LDA run on trigonal Ba3HfO9Zr2 (P-3m1, trigonal) finished: volume = 14.2 Å³/atom